Calculated properties

* sinoite (Si2N2O), boron–hydrogen complex (B_Si–H_i): PBE0 (remark: B_Si–H_i(-2) is lower with its parts further apart) transition level above valence band (0/-2) 5.34 eV
* lithiowodginite (LiTa3O8), hydrogen in an interstitial position (H_i): r2SCAN with HSE06 band edges (remark: further charges may be stable) transition level above valence band (+1/-1) 4.60 eV, transition level below conduction band (+1/-1) 0.34 eV
* tetragonal Ag2InAlSe4 (I-4), tin incorporated on the indium sublattice (SnIn): DD-RSH-CAM transition level above valence band (+1/0) 1.78 eV, transition level below conduction band (+1/0) 0.32 eV, transition level above valence band (0/-1) 2.02 eV, transition level below conduction band (0/-1) 0.08 eV
* tetragonal MgCuAs (P4/nmm), aluminum incorporated on the magnesium sublattice (AlMg): HSE06 (remark: further charges may be stable) transition level above valence band (+1/0) 0.22 eV, transition level below conduction band (+1/0) 0.01 eV
* monoclinic LaY3O6 (C2), vacant yttrium site (VY), 4c (0.25, 0.03, 0.53): HSE06 transition level above valence band (+3/+2) 0.75 eV, transition level below conduction band (+3/+2) 4.44 eV
* SrLaSbTe (R3m), Te on Sb's site: r2SCAN+rVV10 with HSE06 band edges transition level above valence band (+1/0) 0.90 eV, transition level below conduction band (+1/0) 0.01 eV
* Janus SnSeS (P3m1), interstitial H: HSE06 (remark: further charges may be stable) transition level above valence band (+1/0) 1.60 eV, transition level below conduction band (+1/0) 0.03 eV
* monoclinic GeSiS3 (P2_1/c), sulfur-on-silicon antisite defect (SSi): HSE06 (remark: further charges may be stable) transition level above valence band (+2/0) 0.56 eV, transition level below conduction band (+2/0) 2.34 eV, transition level above valence band (0/-1) 1.14 eV, transition level below conduction band (0/-1) 1.76 eV, transition level above valence band (-1/-2) 1.45 eV, transition level below conduction band (-1/-2) 1.45 eV